r2SCAN+SOC gives MgLa$_3$N (space group Pmmm) (-3% biaxial strain in the (010) plane) an electronic density of states near the Fermi level (within about 0.2 eV) of 0.950 states/eV per atom, an E$_{strained}$ − E$_{unstrained}$ of 11.88 meV/atom and an average in-plane normal stress (+ tensile, − compressive) of -2.199 GPa.
MS1 gives LiGeBiSe$_3$ (space group Pm) (remark: doubtful: it includes the strain energy of another functional's geometry) an energy difference ΔE with respect to the P3m1 arrangement having 33% dissimilar-atom pairs of 5.192 meV/atom.
r2SCAN+D3(BJ)-ATM predicts that TaTiW$_2$Mo$_2$ (space group I4/mmm) has a formation energy from the elements of -0.1 eV/atom.
HSE gives Bi$_2$Ge$_2$O$_7$ (space group Fd$\bar{3}$m) (-1.2% uniaxial strain along [001]) a volume per atom of 12 Å³/atom.
PET-MAD-S 1.6 (machine-learned potential) predicts that In5AuSb6 (space group C222) has a wavenumber of the lowest-lying optical phonon at the Brillouin zone centre (negative if imaginary) of 34.69 1/cm.
GGA-PBEsol predicts that PdNi$_2$Zn (space group P4/mmm) has an electronic density of states near the Fermi level (within about 0.2 eV) of 0.990 states/eV per atom, an average band velocity magnitude at E$_F$ of 2.867 10⁵ m/s, a spin polarization near the Fermi level of -42.43 %, a polycrystalline shear modulus in the Voigt-Reuss-Hill approximation of 66.20 GPa, a Young's modulus (Voigt–Reuss–Hill average) of 177.9 GPa and a C$_{11}$ of 235.3 GPa.
r²SCAN predicts that Ca$_3$Y (space group Cmmm) (at 4 GPa) has an electronic density of states near the Fermi level (within about 0.2 eV) of 1.474 states/eV per atom and an average band velocity magnitude at E$_F$ of 1.892 10⁵ m/s.
DD-RSH-CAM predicts that Cs$_4$Rb$_4$ZnHgBi$_4$ (space group C2/m) (at 1 GPa) has a computed lowest direct bandgap of 1.483 eV.
PET-OMAD-S (machine-learned potential) gives Ga$_2$Al$_2$AsSb$_3$ (space group Fmm2) (Amm2 order) a formation energy from the elements of -0.2 eV/atom.
r²SCAN gives Zr$_3$MoSe$_6$ (space group R$\bar{3}$) a volume per atom of 23 Å³/atom.
DFT-LDA predicts that C$_9$H$_3$Cl$_2$NO$_2$S (space group C2/c) (at 4.5 GPa) has a directionally averaged hole effective mass (harmonic mean) of 3.089 mₑ.
TM gives La$_2$Mn$_2$CSi$_2$ (space group C2/m) (remark: doubtful: the average over energy may be far from the value at the Fermi level itself, and can even change the other way) an electronic density of states near the Fermi level (within about 0.2 eV) of 0.846 states/eV per atom.